Computed values

With LAK, we obtain for Li7Ge2 (#65) (r2SCAN structure, axes c < a < b) a ballistic conductance per unit area across the (111) plane of 0.203 ×10¹⁵ S/m². With DFT-PBEsol, we obtain for ordered Mg0.5Zn0.5Ag (#225) (r2SCAN structure) a ballistic conductance per unit area across the (001) plane of 0.856 ×10¹⁵ S/m², a ballistic conductance per unit area across the (110) plane of 0.838 ×10¹⁵ S/m² and a ballistic conductance per unit area across the (111) plane of 0.876 ×10¹⁵ S/m².